Compound & Case & Functional & Remark & Result \\
\hline
hydroxylated m-HfO2(-111) with 2.3 terminal and 2.3 bridging OH groups per nm² & reaction O-AlMe(OiPr)* + H2O → O-Al(OH)(OiPr)* + CH4 (co-reactant's ligand exchange; following O-H* + AlMe2(OiPr) → O-AlMe(OiPr)* + CH4; the grafted Al is bonded to one O and one OH of the surface), 1.31 nm² cell & ωB97M-V//r2SCAN+rVV10 & not checked against measurements & binding energy before reaction (negative if bound) -1.40 eV; energy of reaction between isolated reactants and isolated products -1.40 eV; energy change from separated reactants to products still adsorbed on the surface -1.72 eV; desorption energy of the volatile product 0.33 eV \\
hydroxylated (101) surface of α-cristobalite SiO2, 4.9 OH nm⁻², all single silanols & reaction O-VCl3* + H2O → O-VCl2(OH)* + HCl (co-reactant's ligand exchange; following O-H* + VCl4 → O-VCl3* + HCl; the grafted V is bonded to one O and one OH of the surface), 1.63 nm² cell & HSE06-D3(BJ)//r2SCAN+rVV10 & not checked against measurements & binding energy before reaction (negative if bound) -1.04 eV; energy of reaction between isolated reactants and isolated products 0.09 eV; overall reaction energy at the best site found, separated reactants to separated products -0.01 eV; energy change from separated reactants to products still adsorbed on the surface -0.40 eV; desorption energy of the volatile product 0.49 eV \\